{"compound": "amorphous Ga0.9Ta0.1O1.6 on GaN", "method": "r2SCAN with hybrid band edges", "remark": "a learned potential made the glass", "hole barrier [eV]": 1.393}
{"compound": "PdSn3 on 3C-SiC(110)", "method": "r²SCAN", "interface energy [J/m²]": 2.00}
{"compound": "LaCrO3(100) deposited on ZnSe(110)", "method": "r2SCAN+rVV10", "work of separation [J/m²]": 1.25, "shortest distance across [Å]": 1.98, "interface dipole [eV]": -1.50}
{"compound": "BiI3 on GeSe", "method": "r2SCAN+rVV10 with HSE06 band edges", "electron barrier from the lower sheet into the upper [eV]": -1.444}
{"compound": "Zr2Si on Si(100), with Se segregated at the interface", "method": "r²SCAN", "interface energy [J/m²]": 0.45}
{"compound": "interface of GeSn (6.25% Sn) with ZnSSe (93.75% Se), coherently strained to (110)-oriented Ge", "method": "HSE06 + SOC", "hole barrier from the first layer into the second [eV]": 1.720, "computed first layer's gap [eV]": 0.482, "computed second layer's gap [eV]": 2.328}
{"compound": "interface of Cd0.875Mg0.125S0.625Te0.375 with Hg0.5625Cd0.4375S0.75Te0.25, coherently strained to (110)-oriented GaSb", "method": "HSE06 + SOC", "electron barrier from the first layer into the second [eV]": -0.800, "hole barrier from the first layer into the second [eV]": -0.012, "computed first layer's gap [eV]": 1.384, "computed second layer's gap [eV]": 0.573}
{"compound": "NiGe on CdS(10-10)", "method": "r²SCAN", "interface energy [J/m²]": 1.15}
{"compound": "film of Mg(0001) on B-ended VB2(0001)", "method": "r2SCAN+rVV10", "work of separation [J/m²]": 3.08, "work of adhesion (at most twice the metal's surface energy) [J/m²]": 1.33, "contact angle [degrees]": 0, "spacing [Å]": 1.77}
{"compound": "cubic ZnS(110) deposited on Te(10-10)", "method": "r2SCAN+rVV10", "work of separation [J/m²]": 0.22, "shortest distance across [Å]": 2.89, "interface dipole [eV]": 0.46}
{"compound": "Y2C(0001) deposited on MgNb2O6(100)", "method": "r2SCAN+rVV10", "remark": "this method failed a lab check: work of separation", "work of separation [J/m²]": 3.38}
{"compound": "film of Au(111) on LaGaO3(120)", "method": "r2SCAN+rVV10 with HSE06 band edges", "electron barrier [eV]": 3.09}